DFT results

- Li and Hf co-doped wurtzite AlN (4.17% and 8.33% of cation sites, respectively), σ = 0, single SQS configuration, Al42Hf4Li2N48: r²SCAN c-axis longitudinal acoustic velocity with piezoelectric stiffening 9.23 km/s
- Ca and Si co-doped wurtzite AlN (8.33% and 8.33% of cation sites, respectively), (0001) thin film under +1% biaxial strain, one quasirandom Al40Ca4Si4N48 supercell: r2SCAN+rVV10 (remark: not checked against measurements) c-axis longitudinal acoustic velocity with piezoelectric stiffening 10.31 km/s
- B-substituted wurtzite AlN (25% of all cation sites) with neighboring c-plane cation layers filled one by one, Al36B12N48 supercell, zero stress: LDA c-axis longitudinal acoustic velocity with piezoelectric stiffening 11.65 km/s
- wz-GaN with a cation-site Y concentration of 33.3%, (0001) thin film under +3% biaxial strain, one quasirandom Ga32Y16N48 supercell: r2SCAN+rVV10 (remark: not checked against measurements) c-axis longitudinal acoustic velocity with piezoelectric stiffening 6.49 km/s
- wurtzite AlN with In on 8.33% of the cation sites, stress-free, one quasi-random Al44In4N48 cell: PBEsol c-axis longitudinal acoustic velocity with piezoelectric stiffening 9.99 km/s
- Mg and Zr co-doped wurtzite AlN (25% and 25% of cation sites, respectively), σ = 0, single SQS configuration, Al24Mg12Zr12N48: LDA c-axis longitudinal acoustic velocity with piezoelectric stiffening 7.61 km/s
- wurtzite AlN with zirconium substituted on 6.25% of cation sites and a compensating cation-vacancy concentration of 2.08% of cation sites, (0001) thin film under -2% biaxial strain, one quasirandom Al44Zr3N48 supercell: r2SCAN+rVV10 (remark: not checked against measurements) c-axis longitudinal acoustic velocity with piezoelectric stiffening 10.51 km/s
- B and Y co-doped wurtzite AlN (4.17% and 4.17% of cation sites, respectively), σ = 0, single SQS configuration, Al44B2Y2N48: HSE06 c-axis longitudinal acoustic velocity with piezoelectric stiffening 10.71 km/s
- wz-Al0.75Sc0.25N alloyed with P at an anion fraction of 4.17%, σ = 0, single SQS configuration, Al36Sc12P2N46: r²SCAN c-axis longitudinal acoustic velocity with piezoelectric stiffening 9.48 km/s
- wz-ZnO with a cation-site Cd concentration of 25%, (0001) thin film under +1% biaxial strain, one quasirandom Zn36Cd12O48 supercell: PBEsol (remark: not checked against measurements; the gap is narrow, which makes responses unsure) c-axis longitudinal acoustic velocity with piezoelectric stiffening 5.53 km/s
- wz-AlN with a cation-site Lu concentration of 33.3%, (0001) thin film under 0% biaxial strain, one quasirandom Al32Lu16N48 supercell: PBEsol (remark: not checked against measurements) c-axis longitudinal acoustic velocity with piezoelectric stiffening 6.40 km/s
- wurtzite GaN with La on 8.33% of the cation sites, stress-free, one quasi-random Ga44La4N48 cell: r2SCAN+rVV10 (remark: not checked against measurements) c-axis longitudinal acoustic velocity with piezoelectric stiffening 7.46 km/s
- wurtzite GaN, (0001) film at -1% biaxial strain: LDA (remark: not checked against measurements) c-axis longitudinal acoustic velocity with piezoelectric stiffening 8.27 km/s
- wurtzite ZnO with Ca on 25% of the cation sites, stress-free, one quasi-random Zn36Ca12O48 cell: LDA (remark: not checked against measurements) c-axis longitudinal acoustic velocity with piezoelectric stiffening 5.96 km/s
- wurtzite AlN with Sc on 16.7% of the cation sites, (0001) film at -3% biaxial strain, one quasi-random Al40Sc8N48 cell: r²SCAN (remark: not checked against measurements) c-axis longitudinal acoustic velocity with piezoelectric stiffening 10.59 km/s
- Be and Sn co-doped wurtzite GaN (16.7% and 16.7% of cation sites, respectively), σ = 0, single SQS configuration, Ga32Be8Sn8N48: PBEsol (remark: not checked against measurements) c-axis longitudinal acoustic velocity with piezoelectric stiffening 7.62 km/s
- Be and Sn co-doped wurtzite GaN (4.17% and 4.17% of cation sites, respectively), σ = 0, single SQS configuration, Ga44Be2Sn2N48: r2SCAN+rVV10 (remark: not checked against measurements) c-axis longitudinal acoustic velocity with piezoelectric stiffening 8.10 km/s
- wz-AlN with a cation-site Er concentration of 8.33%, σ = 0, single SQS configuration, Al44Er4N48: r²SCAN c-axis longitudinal acoustic velocity with piezoelectric stiffening 9.48 km/s
- Zn and V co-doped wurtzite AlN (16.7% and 8.33% of cation sites, respectively), σ = 0, single SQS configuration, Al36Zn8V4N48: HSE06 c-axis longitudinal acoustic velocity with piezoelectric stiffening 9.62 km/s
- wz-ZnO with a cation-site Ca concentration of 4.17%, σ = 0, single SQS configuration, Zn46Ca2O48: r2SCAN+rVV10 (remark: not checked against measurements) c-axis longitudinal acoustic velocity with piezoelectric stiffening 6.37 km/s
- wurtzite Al0.75Sc0.25N co-doped with Zn on 4.17% of cation sites and O on 4.17% of anion sites, σ = 0, single SQS configuration, Al34Sc12Zn2N46O2: PBEsol c-axis longitudinal acoustic velocity with piezoelectric stiffening 8.86 km/s
- wurtzite AlN with Lu on 16.7% of the cation sites, (0001) film at +2% biaxial strain, one quasi-random Al40Lu8N48 cell: LDA (remark: not checked against measurements) c-axis longitudinal acoustic velocity with piezoelectric stiffening 7.78 km/s
- wz-Al0.75Sc0.25N with a cation-site Y concentration of 16.7%, (0001) thin film under +3% biaxial strain, one quasirandom Al28Sc12Y8N48 supercell: PBEsol (remark: not checked against measurements) c-axis longitudinal acoustic velocity with piezoelectric stiffening 7.54 km/s
- wz-ZnO with a cation-site Mg concentration of 50%, (0001) thin film under +2% biaxial strain, one quasirandom Zn24Mg24O48 supercell: LDA (remark: not checked against measurements) c-axis longitudinal acoustic velocity with piezoelectric stiffening 6.50 km/s
- wurtzite AlN with Mg on 8.33% of the cation sites and Ti on 8.33% of the cation sites, stress-free, one quasi-random Al40Mg4Ti4N48 cell: r²SCAN c-axis longitudinal acoustic velocity with piezoelectric stiffening 10.23 km/s
- wurtzite ZnS with Mg on 8.33% of the cation sites, stress-free, one quasi-random Zn44Mg4S48 cell: r²SCAN (remark: not checked against measurements) c-axis longitudinal acoustic velocity with piezoelectric stiffening 6.08 km/s
- Zn and Ge co-doped wurtzite GaN (4.17% and 4.17% of cation sites, respectively), σ = 0, single SQS configuration, Ga44Zn2Ge2N48: r2SCAN+rVV10 (remark: not checked against measurements) c-axis longitudinal acoustic velocity with piezoelectric stiffening 8.13 km/s
- Zn and Nb co-doped wurtzite GaN (16.7% and 8.33% of cation sites, respectively), σ = 0, single SQS configuration, Ga36Zn8Nb4N48: LDA (remark: not checked against measurements) c-axis longitudinal acoustic velocity with piezoelectric stiffening 7.54 km/s
- Mg and Zr co-doped wurtzite AlN (8.33% and 8.33% of cation sites, respectively), σ = 0, single SQS configuration, Al40Mg4Zr4N48: LDA c-axis longitudinal acoustic velocity with piezoelectric stiffening 9.63 km/s
- wz-GaN with a cation-site Gd concentration of 50%, σ = 0, single SQS configuration, Ga24Gd24N48: r²SCAN (remark: not checked against measurements) c-axis longitudinal acoustic velocity with piezoelectric stiffening 5.28 km/s
- wz-Al0.75Sc0.25N with a cation-site Y concentration of 8.33%, (0001) thin film under -3% biaxial strain, one quasirandom Al32Sc12Y4N48 supercell: r2SCAN+rVV10 (remark: not checked against measurements) c-axis longitudinal acoustic velocity with piezoelectric stiffening 9.13 km/s
- Mg and Zr co-doped wurtzite GaN (12.5% and 12.5% of cation sites, respectively), σ = 0, single SQS configuration, Ga36Mg6Zr6N48: HSE06 (remark: not checked against measurements) c-axis longitudinal acoustic velocity with piezoelectric stiffening 7.21 km/s